Relaxed structures from a DFT study of the etch step (*Si)Si(OH)3 + OH(g) → *Si• + Si(OH)4(g) (OH• breaking the last Si-Si back bond; once the site has reacted with 2 H2O) on Si(110), with one H on each top Si atom

They can include metastable forms and reference structures, such as a clean host or a free molecule. Learned potentials proposed many of the starting structures, and made any amorphous part.

A slab (H26O2Si60), relaxed in r2SCAN+rVV10 with the first 24 atoms held:
88
Lattice="11.531 0 0 0 10.8715 0 0 0 25" pbc="T T F"
H 0 0.874 6
H 3.844 0.874 6
H 7.687 0.874 6
H 1.922 3.203 6
H 5.766 3.203 6
H 9.609 3.203 6
H 0 6.309 6
H 3.844 6.309 6
H 7.687 6.309 6
H 1.922 8.639 6
H 5.766 8.639 6
H 9.609 8.639 6
Si 0 0 7.214
Si 3.844 0 7.214
Si 7.687 0 7.214
Si 1.922 4.077 7.214
Si 5.766 4.077 7.214
Si 9.609 4.077 7.214
Si 0 5.436 7.214
Si 3.844 5.436 7.214
Si 7.687 5.436 7.214
Si 1.922 9.513 7.214
Si 5.766 9.513 7.214
Si 9.609 9.513 7.214
Si 0.015 1.376 9.114
Si 3.85 1.363 9.134
Si 7.677 1.365 9.127
Si 1.934 2.723 9.121
Si 9.606 2.708 9.121
Si 3.847 6.784 9.138
Si 7.677 6.788 9.125
Si 11.526 6.791 9.123
Si 1.921 8.143 9.12
Si 5.761 8.154 9.128
Si 9.603 8.153 9.124
Si 5.767 2.735 9.166
Si 0.022 0.029 11.028
Si 1.925 4.064 11.05
Si 9.597 4.058 11.039
Si 7.688 5.429 11.043
Si 11.52 5.407 11.022
Si 1.921 9.5 11.032
Si 5.753 9.525 11.038
Si 9.626 9.582 10.992
Si 7.672 0.021 11.053
Si 5.761 4.053 11.146
Si 3.851 5.415 11.06
Si 3.826 10.869 11.05
Si 7.788 6.924 12.844
Si 11.525 6.795 12.901
Si 1.937 8.09 12.913
Si 5.791 8.152 12.937
Si 9.683 8.251 12.889
Si 3.803 1.297 13.012
Si 7.654 1.352 13.002
Si 11.512 1.36 12.97
Si 1.907 2.709 12.976
Si 9.579 2.713 12.971
Si 3.888 6.758 12.981
Si 5.707 2.677 13.108
H 6.507 4.99 14.354
Si 7.807 5.626 14.746
Si 1.854 4.148 14.837
Si 11.476 5.475 14.829
Si 1.863 9.402 14.826
Si 9.579 4.12 14.852
Si 3.813 5.442 14.94
Si 5.766 9.465 14.873
Si 9.613 9.519 14.862
Si 3.782 10.707 14.877
Si 0.011 10.84 14.864
Si 7.673 10.831 14.893
Si 5.36 3.68 15.272
H 11.493 6.349 16.042
H 7.599 6.418 15.985
H 1.819 8.529 16.039
H 9.632 8.584 16.029
H 0.075 0.826 16.088
H 7.675 0.822 16.114
H 1.792 3.277 16.062
H 9.563 3.311 16.104
H 3.719 6.346 16.129
H 5.784 8.565 16.066
H 3.676 0.518 16.19
H 3.555 2.598 16.169
O 4.509 2.66 16.269
O 6.704 3.75 16.255
H 6.57 3.235 17.058

A slab (H26O2Si60), relaxed in r2SCAN+rVV10 with the first 24 atoms held:
88
Lattice="11.531 0 0 0 10.8715 0 0 0 25" pbc="T T F"
H 0 0.874 6
H 3.844 0.874 6
H 7.687 0.874 6
H 1.922 3.203 6
H 5.766 3.203 6
H 9.609 3.203 6
H 0 6.309 6
H 3.844 6.309 6
H 7.687 6.309 6
H 1.922 8.639 6
H 5.766 8.639 6
H 9.609 8.639 6
Si 0 0 7.214
Si 3.844 0 7.214
Si 7.687 0 7.214
Si 1.922 4.077 7.214
Si 5.766 4.077 7.214
Si 9.609 4.077 7.214
Si 0 5.436 7.214
Si 3.844 5.436 7.214
Si 7.687 5.436 7.214
Si 1.922 9.513 7.214
Si 5.766 9.513 7.214
Si 9.609 9.513 7.214
Si 3.855 1.365 9.124
Si 7.684 1.36 9.138
Si 11.514 1.372 9.115
Si 1.922 2.703 9.117
Si 9.598 2.725 9.129
Si 0.001 6.792 9.123
Si 3.852 6.792 9.124
Si 7.686 6.785 9.139
Si 9.608 8.149 9.124
Si 1.924 8.153 9.124
Si 5.773 8.155 9.126
Si 5.768 2.73 9.158
Si 3.861 0.017 11.045
Si 11.509 0.032 11.036
Si 1.926 4.053 11.032
Si 0.005 5.405 11.02
Si 3.84 5.41 11.027
Si 5.783 9.527 11.033
Si 9.605 9.509 11.039
Si 1.908 9.582 10.992
Si 7.702 0.015 11.072
Si 5.772 4.054 11.127
Si 9.603 4.057 11.067
Si 7.684 5.415 11.061
Si 3.768 6.894 12.827
Si 0.02 6.806 12.888
Si 5.747 8.133 12.914
Si 9.599 8.091 12.915
Si 1.87 8.242 12.884
Si 3.871 1.342 12.994
Si 7.71 1.321 13.045
Si 0.003 1.379 12.971
Si 1.955 2.709 12.964
Si 9.615 2.732 13.021
Si 7.654 6.747 12.989
Si 5.789 2.701 13.094
Si 1.967 4.145 14.822
Si 0.06 5.498 14.814
Si 9.659 9.407 14.828
Si 9.701 4.151 14.905
Si 3.611 5.813 14.856
Si 5.733 9.426 14.851
Si 1.893 9.527 14.851
Si 7.71 10.671 14.873
Si 3.843 10.817 14.883
Si 11.505 10.855 14.855
Si 7.73 5.447 14.964
H 5.022 5.435 15.152
Si 6.256 3.614 15.276
H 3.244 6.759 15.946
O 7.429 2.701 15.994
H 0.105 6.379 16.021
H 5.709 8.524 16.044
H 9.71 8.537 16.043
H 1.846 8.632 16.044
H 3.863 0.798 16.11
H 11.458 0.827 16.088
H 2.015 3.337 16.086
H 9.897 3.339 16.135
H 7.761 6.372 16.138
H 7.769 0.369 16.249
H 4.157 3.555 16.193
O 5.075 3.364 16.402
H 7.113 1.973 16.538

A slab (H26O2Si60), relaxed in r2SCAN+rVV10 with the first 24 atoms held:
88
Lattice="11.531 0 0 0 10.8715 0 0 0 25" pbc="T T F"
H 0 0.874 6
H 3.844 0.874 6
H 7.687 0.874 6
H 1.922 3.203 6
H 5.766 3.203 6
H 9.609 3.203 6
H 0 6.309 6
H 3.844 6.309 6
H 7.687 6.309 6
H 1.922 8.639 6
H 5.766 8.639 6
H 9.609 8.639 6
Si 0 0 7.214
Si 3.844 0 7.214
Si 7.687 0 7.214
Si 1.922 4.077 7.214
Si 5.766 4.077 7.214
Si 9.609 4.077 7.214
Si 0 5.436 7.214
Si 3.844 5.436 7.214
Si 7.687 5.436 7.214
Si 1.922 9.513 7.214
Si 5.766 9.513 7.214
Si 9.609 9.513 7.214
Si 3.853 1.364 9.127
Si 7.681 1.363 9.134
Si 11.516 1.375 9.114
Si 1.924 2.708 9.121
Si 9.597 2.723 9.122
Si 0.005 6.791 9.123
Si 3.853 6.788 9.125
Si 7.684 6.784 9.138
Si 9.609 8.143 9.12
Si 1.927 8.153 9.124
Si 5.77 8.154 9.128
Si 5.763 2.735 9.166
Si 11.508 0.029 11.028
Si 1.933 4.058 11.039
Si 9.605 4.064 11.05
Si 0.01 5.406 11.022
Si 3.842 5.429 11.043
Si 5.777 9.525 11.038
Si 9.609 9.5 11.032
Si 1.904 9.581 10.992
Si 3.858 0.021 11.053
Si 5.768 4.053 11.146
Si 7.678 5.415 11.061
Si 7.704 10.87 11.051
Si 3.742 6.925 12.844
Si 0.005 6.794 12.902
Si 9.593 8.089 12.913
Si 5.739 8.152 12.937
Si 1.846 8.251 12.889
Si 7.725 1.299 13.014
Si 0.017 1.36 12.97
Si 3.876 1.351 13.002
Si 1.951 2.713 12.971
Si 9.623 2.709 12.977
Si 7.642 6.758 12.982
Si 5.821 2.678 13.108
H 5.028 5.001 14.361
Si 3.722 5.628 14.748
Si 9.677 4.147 14.838
Si 0.055 5.474 14.83
Si 9.666 9.401 14.826
Si 1.953 4.119 14.851
Si 7.719 5.441 14.941
Si 1.916 9.519 14.863
Si 5.764 9.465 14.874
Si 7.748 10.707 14.878
Si 3.856 10.831 14.893
Si 11.518 10.84 14.864
Si 6.169 3.681 15.271
H 0.04 6.348 16.042
H 3.922 6.422 15.987
H 9.709 8.529 16.039
H 1.897 8.585 16.029
H 3.854 0.823 16.114
H 11.453 0.825 16.088
H 1.969 3.31 16.103
H 9.74 3.275 16.063
H 7.811 6.346 16.129
H 5.745 8.565 16.067
H 7.857 0.515 16.192
H 7.971 2.59 16.163
O 7.017 2.656 16.265
O 4.827 3.754 16.257
H 4.96 3.235 17.058

A slab (H28O3Si60), relaxed in r2SCAN+rVV10 with the first 24 atoms held:
91
Lattice="11.531 0 0 0 10.8715 0 0 0 25" pbc="T T F"
H 0 0.874 6
H 3.844 0.874 6
H 7.687 0.874 6
H 1.922 3.203 6
H 5.766 3.203 6
H 9.609 3.203 6
H 0 6.309 6
H 3.844 6.309 6
H 7.687 6.309 6
H 1.922 8.639 6
H 5.766 8.639 6
H 9.609 8.639 6
Si 0 0 7.214
Si 3.844 0 7.214
Si 7.687 0 7.214
Si 1.922 4.077 7.214
Si 5.766 4.077 7.214
Si 9.609 4.077 7.214
Si 0 5.436 7.214
Si 3.844 5.436 7.214
Si 7.687 5.436 7.214
Si 1.922 9.513 7.214
Si 5.766 9.513 7.214
Si 9.609 9.513 7.214
Si 0.01 1.392 9.099
Si 3.857 1.366 9.132
Si 7.669 1.372 9.121
Si 1.942 2.72 9.121
Si 9.598 2.711 9.113
Si 0.002 6.79 9.115
Si 3.856 6.77 9.15
Si 7.668 6.781 9.127
Si 1.93 8.142 9.12
Si 9.603 8.143 9.113
Si 5.758 8.154 9.128
Si 5.763 2.748 9.208
Si 7.671 0.012 11.028
Si 0.012 0.058 11.009
Si 9.59 4.06 11.027
Si 0.005 5.375 10.987
Si 7.675 5.422 11.048
Si 1.907 9.544 11.002
Si 5.749 9.528 11.036
Si 9.629 9.588 10.96
Si 3.834 0.015 11.053
Si 1.941 4.046 11.057
Si 3.856 5.409 11.091
Si 5.766 4.034 11.254
Si 0.001 6.77 12.837
Si 7.767 6.918 12.836
Si 9.695 8.186 12.793
Si 1.89 8.14 12.863
Si 5.776 8.162 12.935
Si 3.813 1.291 13.039
Si 7.698 1.304 12.994
Si 11.523 1.392 12.952
Si 1.931 2.729 13.014
Si 9.582 2.72 12.959
Si 3.828 6.832 12.95
Si 5.751 2.609 13.278
H 6.453 4.922 14.318
Si 7.708 5.595 14.715
Si 9.535 4.15 14.816
Si 11.444 5.482 14.771
Si 1.834 9.425 14.799
Si 9.723 9.385 14.765
Si 7.808 10.669 14.794
Si 11.53 10.857 14.819
Si 1.827 4.164 14.883
Si 5.785 9.458 14.892
Si 3.775 10.685 14.883
Si 3.506 5.797 15.028
H 4.811 5.405 15.596
Si 5.611 2.83 15.723
H 7.54 6.41 15.946
H 2.985 6.851 15.94
H 8.122 0.591 16.038
H 11.447 6.379 15.968
H 9.743 8.48 15.954
H 1.702 8.589 16.025
H 11.512 0.8 16.074
H 9.542 3.333 16.068
H 1.599 3.36 16.117
H 5.806 8.539 16.071
H 3.563 0.551 16.162
O 4.078 3.119 16.225
O 6.648 3.885 16.44
H 6.792 1.09 16.507
O 5.872 1.39 16.465
H 3.628 2.315 16.511
H 6.71 3.779 17.395

A slab (H28O3Si60), relaxed in r2SCAN+rVV10 with the first 24 atoms held:
91
Lattice="11.531 0 0 0 10.8715 0 0 0 25" pbc="T T F"
H 0 0.874 6
H 3.844 0.874 6
H 7.687 0.874 6
H 1.922 3.203 6
H 5.766 3.203 6
H 9.609 3.203 6
H 0 6.309 6
H 3.844 6.309 6
H 7.687 6.309 6
H 1.922 8.639 6
H 5.766 8.639 6
H 9.609 8.639 6
Si 0 0 7.214
Si 3.844 0 7.214
Si 7.687 0 7.214
Si 1.922 4.077 7.214
Si 5.766 4.077 7.214
Si 9.609 4.077 7.214
Si 0 5.436 7.214
Si 3.844 5.436 7.214
Si 7.687 5.436 7.214
Si 1.922 9.513 7.214
Si 5.766 9.513 7.214
Si 9.609 9.513 7.214
Si 0.011 1.392 9.099
Si 3.857 1.365 9.134
Si 7.668 1.371 9.125
Si 1.942 2.72 9.122
Si 9.597 2.71 9.113
Si 0.002 6.791 9.115
Si 3.855 6.771 9.148
Si 7.669 6.782 9.125
Si 1.93 8.142 9.119
Si 9.602 8.144 9.113
Si 5.758 8.155 9.13
Si 5.763 2.747 9.205
Si 7.668 0.019 11.04
Si 0.013 0.056 11.007
Si 9.592 4.056 11.027
Si 0.006 5.373 10.985
Si 7.674 5.415 11.04
Si 1.909 9.545 11
Si 5.749 9.531 11.038
Si 9.626 9.592 10.957
Si 3.834 0.018 11.06
Si 1.941 4.043 11.06
Si 3.855 5.408 11.086
Si 5.763 4.032 11.25
Si 11.528 6.77 12.832
Si 7.764 6.928 12.813
Si 9.697 8.19 12.787
Si 3.826 6.836 12.941
Si 1.886 8.141 12.86
Si 5.775 8.167 12.941
Si 7.691 1.31 13.013
Si 11.526 1.383 12.953
Si 1.931 2.723 13.018
Si 9.585 2.71 12.955
Si 3.82 1.293 13.05
Si 5.748 2.63 13.281
H 6.488 4.913 14.367
Si 7.759 5.599 14.679
Si 9.556 4.132 14.815
Si 11.446 5.487 14.767
Si 1.837 9.419 14.8
Si 9.711 9.386 14.759
Si 7.808 10.689 14.83
Si 11.528 10.846 14.82
Si 1.816 4.156 14.887
Si 5.797 9.457 14.901
Si 3.784 10.673 14.887
Si 3.495 5.786 15.007
H 4.811 5.356 15.526
Si 5.579 2.868 15.735
H 7.576 6.376 15.942
H 9.742 8.471 15.939
H 11.443 6.381 15.966
H 3.045 6.831 15.966
H 1.71 8.572 16.019
H 8.162 0.584 16.072
H 11.509 0.793 16.072
O 4.006 3.068 16.144
H 9.53 3.331 16.075
H 1.564 3.377 16.131
H 5.809 8.525 16.071
H 3.586 0.516 16.18
O 5.906 1.393 16.365
H 3.625 2.282 16.553
O 6.554 3.832 16.63
H 6.807 1.266 16.681
H 6.313 4.754 16.742

A slab (H28O3Si60), relaxed in r2SCAN+rVV10 with the first 24 atoms held:
91
Lattice="11.531 0 0 0 10.8715 0 0 0 25" pbc="T T F"
H 0 0.874 6
H 3.844 0.874 6
H 7.687 0.874 6
H 1.922 3.203 6
H 5.766 3.203 6
H 9.609 3.203 6
H 0 6.309 6
H 3.844 6.309 6
H 7.687 6.309 6
H 1.922 8.639 6
H 5.766 8.639 6
H 9.609 8.639 6
Si 0 0 7.214
Si 3.844 0 7.214
Si 7.687 0 7.214
Si 1.922 4.077 7.214
Si 5.766 4.077 7.214
Si 9.609 4.077 7.214
Si 0 5.436 7.214
Si 3.844 5.436 7.214
Si 7.687 5.436 7.214
Si 1.922 9.513 7.214
Si 5.766 9.513 7.214
Si 9.609 9.513 7.214
Si 3.862 1.37 9.123
Si 7.674 1.364 9.134
Si 11.526 1.391 9.099
Si 1.936 2.711 9.115
Si 9.591 2.718 9.119
Si 3.859 6.779 9.137
Si 7.673 6.777 9.139
Si 11.529 6.79 9.114
Si 1.927 8.143 9.114
Si 9.602 8.146 9.119
Si 5.769 8.154 9.128
Si 5.769 2.745 9.205
Si 3.854 0.012 11.032
Si 11.527 0.06 11.012
Si 1.934 4.051 11.038
Si 9.583 4.054 11.047
Si 11.526 5.375 10.985
Si 5.774 9.528 11.035
Si 1.905 9.577 10.969
Si 9.625 9.558 10.993
Si 7.689 0.018 11.06
Si 3.853 5.403 11.057
Si 7.672 5.418 11.071
Si 5.767 4.033 11.247
Si 0.02 6.77 12.832
Si 9.67 8.149 12.841
Si 1.865 8.178 12.813
Si 11.524 1.407 12.947
Si 3.809 6.887 12.855
Si 7.73 6.862 12.909
Si 5.769 8.17 12.943
Si 3.83 1.296 13.001
Si 7.699 1.297 13.047
Si 1.956 2.719 12.978
Si 9.585 2.729 12.993
Si 5.756 2.625 13.27
Si 11.486 -0.001 14.804
Si 0.06 5.475 14.76
Si 1.778 9.435 14.759
Si 9.672 9.404 14.785
Si 3.708 10.696 14.832
Si 1.974 4.135 14.855
Si 9.69 4.152 14.86
H 6.574 4.977 14.949
Si 7.895 5.651 14.89
Si 3.477 5.927 14.934
Si 5.721 9.461 14.901
Si 7.738 10.673 14.884
H 4.825 5.835 15.559
Si 5.929 2.827 15.721
H 2.8 6.914 15.813
H 0.063 6.368 15.959
H 9.773 8.518 15.983
H 1.663 8.614 15.996
H 3.383 0.619 16.063
H 11.508 0.806 16.063
O 7.493 3.085 16.146
H 1.943 3.34 16.116
H 9.93 3.368 16.102
H 7.959 6.563 16.067
H 5.704 8.525 16.068
H 7.986 0.519 16.164
O 5.691 1.321 16.334
H 4.805 4.62 16.482
O 4.878 3.669 16.631
H 4.802 1.184 16.68
H 7.859 2.357 16.661

A slab (H28O3Si60), relaxed in r2SCAN+rVV10 with the first 24 atoms held:
91
Lattice="11.531 0 0 0 10.8715 0 0 0 27.5" pbc="T T F"
H 0 0.874 6
H 3.844 0.874 6
H 7.687 0.874 6
H 1.922 3.203 6
H 5.766 3.203 6
H 9.609 3.203 6
H 0 6.309 6
H 3.844 6.309 6
H 7.687 6.309 6
H 1.922 8.639 6
H 5.766 8.639 6
H 9.609 8.639 6
Si 0 0 7.214
Si 3.844 0 7.214
Si 7.687 0 7.214
Si 1.922 4.077 7.214
Si 5.766 4.077 7.214
Si 9.609 4.077 7.214
Si 0 5.436 7.214
Si 3.844 5.436 7.214
Si 7.687 5.436 7.214
Si 1.922 9.513 7.214
Si 5.766 9.513 7.214
Si 9.609 9.513 7.214
Si 0.011 1.391 9.099
Si 3.857 1.365 9.134
Si 7.668 1.371 9.125
Si 1.943 2.72 9.122
Si 9.598 2.71 9.113
Si 0.002 6.791 9.115
Si 3.855 6.772 9.148
Si 7.669 6.782 9.125
Si 1.93 8.142 9.119
Si 9.602 8.145 9.113
Si 5.758 8.155 9.13
Si 5.763 2.747 9.205
Si 7.669 0.019 11.042
Si 0.014 0.056 11.008
Si 9.593 4.056 11.028
Si 0.006 5.373 10.986
Si 7.675 5.415 11.04
Si 1.91 9.544 11.001
Si 5.75 9.531 11.038
Si 9.626 9.593 10.958
Si 3.834 0.018 11.06
Si 1.941 4.043 11.06
Si 3.855 5.407 11.085
Si 5.764 4.032 11.249
Si 11.529 6.77 12.832
Si 7.765 6.929 12.813
Si 9.698 8.191 12.788
Si 3.828 6.834 12.941
Si 1.887 8.141 12.861
Si 5.775 8.167 12.94
Si 3.821 1.293 13.05
Si 7.691 1.31 13.015
Si 11.527 1.383 12.953
Si 1.931 2.723 13.018
Si 9.585 2.71 12.956
Si 5.748 2.632 13.279
H 6.492 4.907 14.36
Si 7.759 5.598 14.677
Si 9.557 4.132 14.816
Si 11.447 5.488 14.768
Si 1.839 9.419 14.8
Si 9.712 9.387 14.76
Si 7.808 10.689 14.833
Si 11.53 10.846 14.82
Si 1.817 4.157 14.887
Si 5.798 9.455 14.901
Si 3.785 10.673 14.887
Si 3.495 5.788 15.008
H 4.809 5.354 15.531
Si 5.579 2.869 15.729
H 7.569 6.372 15.941
H 9.743 8.471 15.94
H 11.443 6.382 15.966
H 3.045 6.836 15.964
H 1.711 8.574 16.021
H 8.164 0.579 16.077
H 11.513 0.793 16.072
O 4.006 3.068 16.14
H 9.532 3.332 16.076
H 1.565 3.378 16.131
H 5.808 8.522 16.07
H 3.587 0.516 16.181
O 5.909 1.392 16.353
H 3.623 2.276 16.538
O 6.554 3.829 16.628
H 6.809 1.267 16.675
H 6.321 4.754 16.739

A slab (H25Si59, net moment 1 μB), relaxed in r2SCAN+rVV10 with the first 24 atoms held:
84
Lattice="11.531 0 0 0 10.8715 0 0 0 27.5" pbc="T T F"
H 0 0.874 6
H 3.844 0.874 6
H 7.687 0.874 6
H 1.922 3.203 6
H 5.766 3.203 6
H 9.609 3.203 6
H 0 6.309 6
H 3.844 6.309 6
H 7.687 6.309 6
H 1.922 8.639 6
H 5.766 8.639 6
H 9.609 8.639 6
Si 0 0 7.214
Si 3.844 0 7.214
Si 7.687 0 7.214
Si 1.922 4.077 7.214
Si 5.766 4.077 7.214
Si 9.609 4.077 7.214
Si 0 5.436 7.214
Si 3.844 5.436 7.214
Si 7.687 5.436 7.214
Si 1.922 9.513 7.214
Si 5.766 9.513 7.214
Si 9.609 9.513 7.214
Si 0.001 1.361 9.126
Si 3.846 1.36 9.131
Si 7.686 1.36 9.132
Si 1.924 2.718 9.129
Si 5.766 2.721 9.128
Si 9.609 2.718 9.127
Si 0 6.792 9.126
Si 3.845 6.791 9.137
Si 7.686 6.795 9.126
Si 1.921 8.147 9.124
Si 5.765 8.155 9.131
Si 9.61 8.151 9.126
Si 1.923 4.078 11.049
Si 9.609 4.079 11.045
Si 0.001 5.436 11.046
Si 7.69 5.439 11.046
Si 1.916 9.506 11.038
Si 9.612 9.511 11.042
Si 0.001 10.87 11.04
Si 3.837 10.861 11.042
Si 7.69 10.869 11.05
Si 5.766 4.082 11.051
Si 3.843 5.436 11.065
Si 5.766 9.512 11.054
Si 5.752 2.653 12.893
Si 3.831 1.343 12.967
Si 0.001 1.36 12.956
Si 7.692 1.36 12.974
Si 1.925 2.717 12.965
Si 9.616 2.718 12.96
Si 0.005 6.798 12.964
Si 3.846 6.795 12.99
Si 7.695 6.801 12.964
Si 1.925 8.161 12.964
Si 5.767 8.153 12.977
Si 9.615 8.159 12.966
H 6.617 4.356 14.576
Si 7.707 5.357 14.81
Si 11.525 0.005 14.87
Si 1.91 4.071 14.881
Si 9.645 4.075 14.875
Si 0.008 5.425 14.869
Si 1.91 9.532 14.877
Si 5.765 9.521 14.885
Si 9.61 9.525 14.877
Si 3.84 10.86 14.884
Si 7.686 10.864 14.883
Si 3.647 5.623 15.021
H 4.906 5.013 15.503
H 3.236 6.628 16.044
H 3.846 0.874 16.089
H 7.686 0.869 16.094
H 11.525 0.881 16.081
H 1.886 3.205 16.099
H 9.644 3.203 16.089
H 7.45 6.084 16.086
H 0.017 6.294 16.086
H 5.768 8.644 16.096
H 9.615 8.645 16.086
H 1.881 8.674 16.098

A slab (H25Si59, net moment 1 μB), relaxed in r2SCAN+rVV10 with the first 24 atoms held:
84
Lattice="11.531 0 0 0 10.8715 0 0 0 27.5" pbc="T T F"
H 0 0.874 6
H 3.844 0.874 6
H 7.687 0.874 6
H 1.922 3.203 6
H 5.766 3.203 6
H 9.609 3.203 6
H 0 6.309 6
H 3.844 6.309 6
H 7.687 6.309 6
H 1.922 8.639 6
H 5.766 8.639 6
H 9.609 8.639 6
Si 0 0 7.214
Si 3.844 0 7.214
Si 7.687 0 7.214
Si 1.922 4.077 7.214
Si 5.766 4.077 7.214
Si 9.609 4.077 7.214
Si 0 5.436 7.214
Si 3.844 5.436 7.214
Si 7.687 5.436 7.214
Si 1.922 9.513 7.214
Si 5.766 9.513 7.214
Si 9.609 9.513 7.214
Si 0 1.361 9.125
Si 3.846 1.359 9.132
Si 7.685 1.359 9.132
Si 1.923 2.717 9.127
Si 5.766 2.721 9.128
Si 9.607 2.717 9.127
Si 0 6.793 9.125
Si 3.845 6.793 9.133
Si 7.686 6.793 9.134
Si 1.922 8.149 9.125
Si 9.609 8.149 9.124
Si 5.766 8.154 9.132
Si 1.922 4.078 11.043
Si 5.765 4.085 11.048
Si 9.609 4.078 11.044
Si 0 5.437 11.044
Si 1.919 9.51 11.039
Si 9.612 9.509 11.038
Si 0 10.868 11.037
Si 3.842 10.865 11.048
Si 7.689 10.865 11.048
Si 3.841 5.437 11.058
Si 7.689 5.437 11.06
Si 5.765 9.507 11.058
Si 5.767 2.656 12.888
Si 0 1.358 12.951
Si 3.836 1.353 12.974
Si 7.696 1.352 12.974
Si 1.92 2.714 12.956
Si 9.611 2.715 12.957
Si -0.001 6.8 12.96
Si 3.84 6.792 12.981
Si 7.691 6.793 12.984
Si 5.765 8.147 12.983
Si 1.922 8.159 12.961
Si 9.609 8.16 12.961
Si 0.001 0.005 14.865
Si 1.883 4.064 14.868
Si 9.645 4.065 14.869
Si -0.001 5.421 14.858
Si 1.915 9.527 14.874
Si 5.766 9.52 14.889
Si 9.618 9.528 14.874
Si 3.842 10.861 14.886
Si 7.689 10.86 14.887
Si 3.668 5.541 14.964
Si 7.877 5.564 14.979
H 4.889 4.767 15.266
H 6.647 4.826 15.332
H 0.002 0.881 16.077
H 3.843 0.868 16.095
H 7.688 0.868 16.095
H 1.867 3.2 16.087
H 9.662 3.201 16.088
H -0.001 6.282 16.08
H 3.44 6.5 16.084
H 8.154 6.537 16.074
H 5.766 8.645 16.101
H 1.893 8.66 16.09
H 9.642 8.663 16.091

A slab (H25Si59, net moment 1 μB), relaxed in r2SCAN+rVV10 with the first 24 atoms held:
84
Lattice="11.531 0 0 0 10.8715 0 0 0 27.5" pbc="T T F"
H 0 0.874 6
H 3.844 0.874 6
H 7.687 0.874 6
H 1.922 3.203 6
H 5.766 3.203 6
H 9.609 3.203 6
H 0 6.31 6
H 3.844 6.31 6
H 7.687 6.31 6
H 1.922 8.639 6
H 5.766 8.639 6
H 9.609 8.639 6
Si 0 0 7.214
Si 3.844 0 7.214
Si 7.687 0 7.214
Si 1.922 4.077 7.214
Si 5.766 4.077 7.214
Si 9.609 4.077 7.214
Si 0 5.436 7.214
Si 3.844 5.436 7.214
Si 7.687 5.436 7.214
Si 1.922 9.513 7.214
Si 5.766 9.513 7.214
Si 9.609 9.513 7.214
Si 0.001 1.361 9.127
Si 3.845 1.36 9.131
Si 7.686 1.36 9.132
Si 1.923 2.718 9.129
Si 5.766 2.721 9.128
Si 9.609 2.718 9.127
Si 0 6.793 9.126
Si 3.845 6.792 9.137
Si 7.686 6.796 9.127
Si 1.921 8.148 9.124
Si 5.765 8.155 9.131
Si 9.61 8.151 9.126
Si 1.922 4.078 11.048
Si 9.609 4.079 11.044
Si 0.001 5.437 11.047
Si 7.69 5.439 11.046
Si 1.916 9.507 11.039
Si 9.612 9.511 11.043
Si 0.001 10.87 11.041
Si 3.838 10.861 11.042
Si 7.69 10.869 11.049
Si 5.766 4.083 11.05
Si 3.842 5.436 11.065
Si 5.766 9.511 11.054
Si 5.752 2.652 12.891
Si 3.83 1.343 12.967
Si 0 1.36 12.956
Si 7.692 1.359 12.974
Si 1.924 2.718 12.965
Si 9.614 2.719 12.96
Si 0.004 6.798 12.964
Si 3.845 6.795 12.99
Si 7.694 6.8 12.964
Si 1.923 8.161 12.964
Si 5.766 8.153 12.977
Si 9.614 8.158 12.966
H 6.612 4.38 14.628
Si 7.715 5.37 14.822
Si 11.524 0.005 14.87
Si 1.91 4.071 14.88
Si 9.645 4.075 14.874
Si 0.008 5.425 14.868
Si 1.908 9.533 14.876
Si 5.764 9.522 14.885
Si 9.609 9.525 14.877
Si 3.839 10.861 14.884
Si 7.685 10.864 14.884
Si 3.642 5.628 15.023
H 4.902 5.026 15.514
H 3.221 6.635 16.039
H 3.845 0.876 16.088
H 7.685 0.87 16.095
H 11.524 0.881 16.081
H 1.886 3.205 16.098
H 9.645 3.203 16.088
H 7.49 6.118 16.091
H 0.016 6.292 16.086
H 5.766 8.645 16.097
H 9.615 8.646 16.087
H 1.879 8.677 16.099
